DFT results

[DFT-PBEsol] Au4AgCu2Sn5 (P3m1), neutral vacancy on the tin sublattice (VSn) (site 2 of 5), supercell size: 36 atoms: density of states within about 0.4 eV of the Fermi level = 0.380 states/eV per atom
[HSEsol] RhNiAuIn (F-43m), neutral gold antisite on the nickel site (AuNi), supercell size: 32 atoms: density of states within about 0.4 eV of the Fermi level = 0.277 states/eV per atom
[DFT-HSE06] Na4TcO5 (I4), neutral O vacancy (5-fold site), 30-atom cell: density of states within about 0.4 eV of the Fermi level = 0.348 states/eV per atom
[optB88-vdW] MgLa2Rh3Ge4 (P-4m2), substitutional potassium impurity at the lanthanum site (KLa), 1-in-8 replacement: density of states within about 0.4 eV of the Fermi level = 0.612 states/eV per atom
[DFT-r2SCAN] alpha-CV2: density of states within about 0.4 eV of the Fermi level = 0.586 states/eV per atom
[DFT-PBEsol] VMo3B4 (Pm): density of states within about 0.4 eV of the Fermi level = 0.506 states/eV per atom
[DFT (LDA)] MnIr5Sn6 (P321), pair in the far arrangement: density of states within about 0.4 eV of the Fermi level = 0.557 states/eV per atom, spin polarisation near the Fermi level = -18.58 %, net spin moment of the cell = 6.285 μB, largest spin moment on one atom = 3.087 μB
[MS1] hexagonal PdTe, substitutional bismuth impurity at the palladium site (BiPd), Bi doping level: 4.17% (remark: doubtful): density of states within about 0.4 eV of the Fermi level = 0.473 states/eV per atom
[DFT-HSE06] LaGe5 (Immm), neutral La vacancy, 24-atom cell: density of states within about 0.4 eV of the Fermi level = 0.370 states/eV per atom
[DFT-r2SCAN] TiTaB3 (Cmcm), neutral Ta-on-Ti antisite, 50-atom cell: density of states within about 0.4 eV of the Fermi level = 0.189 states/eV per atom
[DFT-PBEsol] Ni3In (Pm-3m): density of states within about 0.4 eV of the Fermi level = 1.149 states/eV per atom, spin polarisation near the Fermi level = -27.33 %, largest spin moment on one atom = 0.243 μB
[DFT (LDA)] Ti3Si (Cmcm): density of states within about 0.4 eV of the Fermi level = 1.062 states/eV per atom
[HISS] Ti6ZnBi (P-6m2), substitutional silver impurity at the bismuth site (AgBi), 1-in-6 replacement: density of states within about 0.4 eV of the Fermi level = 0.556 states/eV per atom
[r²SCAN+SOC] beta1-Cu3Al, substitutional ruthenium impurity at the aluminum site (RuAl), 1-in-8 replacement: density of states within about 0.4 eV of the Fermi level = 0.334 states/eV per atom
[DFT-HSE06] PdSn5 (Fmmm): density of states within about 0.4 eV of the Fermi level = 0.390 states/eV per atom
[DFT-r2SCAN] Ti8Co6PdPt (P2/m): density of states within about 0.4 eV of the Fermi level = 0.863 states/eV per atom, spin polarisation near the Fermi level = 26.81 %, largest spin moment on one atom = 1.570 μB
[DFT-PBEsol] TiAg2Cu3Al4 (Cm), neutral vacancy on the silver sublattice (VAg) (13-fold site), supercell size: 30 atoms: density of states within about 0.4 eV of the Fermi level = 0.526 states/eV per atom
[DFT-r2SCAN] Sc4RuCu2Ga (R-3m): density of states within about 0.4 eV of the Fermi level = 0.555 states/eV per atom
[DFT (LDA)] Ba3Hf2MoO9 (P-3m1), neutral vacancy on the barium sublattice (VBa) (site 2 of 2), supercell size: 30 atoms: density of states within about 0.4 eV of the Fermi level = 0.277 states/eV per atom, spin polarisation near the Fermi level = 13.98 %, net spin moment of the cell = 0.964 μB, largest spin moment on one atom = 0.858 μB
[DFT-r2SCAN] MgY2Ag (Fm-3m), substitutional copper impurity at the silver site (CuAg), 1-in-8 replacement: density of states within about 0.4 eV of the Fermi level = 0.886 states/eV per atom
[r²SCAN+SOC] AgIn5 (I4/mcm): density of states within about 0.4 eV of the Fermi level = 0.376 states/eV per atom
[DFT (LDA)] YNiGe (Pnma), neutral B interstitial, 24-atom cell: density of states within about 0.4 eV of the Fermi level = 0.532 states/eV per atom
[DFT-HSE06] Pt5S4 (P21/c): density of states within about 0.4 eV of the Fermi level = 0.234 states/eV per atom
[HSEsol] CaNi2In2 (I4/mmm): density of states within about 0.4 eV of the Fermi level = 0.445 states/eV per atom